Within r2SCAN+rVV10, the band of the bend of CH bonded to two C (mixed with the C-C stretch of CH bonded to two C; the highest in wavenumber of 7 such; one mode per cell) at the reacting site after the step O-H* + SiPh(OMe)3 → O-SiPh(OMe)2* + MeOH on SiO₂(101) (α-cristobalite, 4.9 single silanols/nm²) (1.6 nm² cell) (remark: the product may have lower forms) is found to have a share of the named motion in the band of 54 %.
The band of the Si-Si stretch of SiH2 bonded to two Si (mixed with the Si-Si stretch of SiH3 bonded to Si; motion of the slab's own bonds; one mode per cell) at the reacting site before the step Si2H5* → SiH* + SiH4(g) (at two bonded surface atoms (Si-Si2H5 and Si-H)) on otherwise hydrogen-terminated Si(110) surface (1.3 nm² cell) was studied in r2SCAN+rVV10 (remark: less sure, as it couples to atoms that were held), where its share of the named motion in the band equals 46 %.